formula & space group & functional & result \\
\hline
BaCaZnAs2 & Cmc21 & r²SCAN+rVV10 & electron mass (along a) 0.15 m_e; electron mass (along c) 0.65 m_e; electron mass (along b) 1.0 m_e \\
MnCuRb$_{2}$S$_{4}$ & #70 & hybrid DFT (HSE06) & computed least direct gap 0.83 eV \\
RhCa$_{2}$Ba & #63 & DFT (r2SCAN) & unscreened plasma energy of free electrons 2.72 eV; least unscreened plasma energy over polarisations 2.53 eV; lowest plasmon 8.70 eV; plasmonic quality −ε1/ε2 at 633 nm 0.15; sunlight absorbed by an opaque piece 46 %; daylight through a 10 nm film 34 % \\
PtIrLa$_{4}$ & #12 & DFT (r2SCAN) & mean Bader basin volume (La) 29.3 Å³; mean Bader basin volume (Ir) 37.1 Å³; mean Bader basin volume (Pt) 37.7 Å³ \\
SnSc$_{6}$Te$_{5}$ & #12 & r²SCAN+rVV10 & states at the Fermi level 0.58 per eV per atom \\
CoWP & #189 & DFT (r2SCAN) & plasma frequency 2.35 eV; rms Fermi velocity 1.91 ×10⁵ m/s; resistivity times mean free path 18.3 ×10⁻¹⁶ Ω m²; lowest plasma frequency 2.29 eV; highest plasma frequency 2.38 eV; resistivity times mean free path along best axis 17.6 ×10⁻¹⁶ Ω m² \\
CuC$_{10}$N$_{2}$H$_{6}$Br$_{6}$ & #2 & r²SCAN+rVV10 shifted to the HSE06 gap & onset of direct absorption at 1 per μm 3.12 eV; computed onset above band gap 0.34 eV; onset of direct absorption at 10 per μm 3.87 eV; direct absorption at 589 nm 0.00 per μm; efficiency of an ideal solar cell 0.5 μm thick by direct absorption 2.8 % \\
Rb$_{6}$BrCl$_{2}$F$_{3}$ & #12 & hybrid DFT (HSE06) & computed band gap 5.69 eV \\
NpAg$_{2}$Sr$_{2}$S$_{5}$ & #12 & DFT (r2SCAN) & formation energy -1.61 eV/atom \\
Fe$_{4}$ScB$_{2}$ & #65 & DFT (r2SCAN) & reflectance (450 nm) 53 %; reflectance (550 nm) 55 %; reflectance (633 nm) 56 %; reflectance (650 nm) 57 % \\
PtLa$_{4}$PSe$_{2}$ & #10 & r²SCAN+rVV10 & resistivity times mean free path along worst axis 42.5 ×10⁻¹⁶ Ω m² \\
RbCsSiTe$_{2}$S & #12 & r²SCAN+rVV10 & hole mass (along b) 0.90 m_e; hole mass (at 9° from the normal to the ab plane) 2.1 m_e; hole mass (at 9° from a) 5.3 m_e \\
AlCu$_{4}$La & #65 & DFT (r2SCAN) & elastic constant (C11) 149 GPa; elastic constant (C12) 69.6 GPa; elastic constant (C13) 81.3 GPa; elastic constant (C22) 164 GPa; elastic constant (C23) 79.7 GPa; elastic constant (C33) 161 GPa \\
Ag$_{3}$F$_{2}$ & #139 & DFT (r2SCAN) & elastic constant (C11) 148 GPa; elastic constant (C12) 63.8 GPa; elastic constant (C13) 82.7 GPa; elastic constant (C33) 139 GPa; elastic constant (C44) 1.3 GPa; elastic constant (C66) 0.7 GPa \\
Mg$_{2}$Sc$_{6}$O & #225 & DFT (r2SCAN) & unscreened plasma energy of free electrons 2.56 eV; lowest plasmon 3.70 eV; width of clear window above plasmon 0.00 eV; plasmonic quality −ε1/ε2 at 633 nm 0.56; sunlight absorbed by an opaque piece 44 %; daylight through a 10 nm film 42 % \\
Ba3BiO6 & R-3 & DFT (r2SCAN) & electrons per atom (filled shells, O 2p) 5.1; band centre from the Fermi level (filled shells, O 2p) -1.22 eV \\
SnIn$_{2}$Ba$_{6}$ & #71 & DFT (r2SCAN) & net spin moment (with spin-orbit coupling) 0.48 μB per formula unit \\
Mg$_{2}$Be$_{3}$(PO$_{4}$)$_{3}$(OH)·6H$_{2}$O & #173 & r²SCAN shifted to the HSE06 gap & refractive index at long wavelengths 1.54; electronic permittivity 2.37; refractive index at 589 nm 1.55; birefringence at long wavelengths 0.005; birefringence at 589 nm 0.005; Abbe number 92 \\
Ni$_{15}$TaGe$_{4}$ & #123 & DFT (r2SCAN) & resistivity times mean free path along worst axis 104 ×10⁻¹⁶ Ω m² \\
C20H16Cl2N4O8Pt & P-1 & r²SCAN+rVV10 & electron mass (at 7° from a) 4.6 m_e; electron mass (at 19° from the normal to the ac plane) 9.9 m_e \\
Zn$_{3}$YCa$_{2}$ & #123 & DFT (r2SCAN) & nearest neighbours (Y–Zn) 3.07 Å; nearest neighbours (Ca–Zn) 3.15 Å \\
Sn$_{2}$NpTlI$_{8}$ & #10 & r²SCAN+U & sizes of spin moments (with spin-orbit coupling, Np) 3.74 μB; net spin moment (with spin-orbit coupling) 3.89 μB per formula unit \\
Pt$_{2}$NiSc & #139 & DFT (r2SCAN) & absorption of a small sphere in water (400 to 700 nm) 12 μm²/μm³; absorption of a small sphere in water (700 to 1350 nm) 4.5 μm²/μm³ \\
FrCeAgS3 & Cmcm & r²SCAN+rVV10 & energy above hull 0.0 meV/atom; density 5.58 g/cm³; formation energy with spin-orbit coupling -1.531 eV/atom \\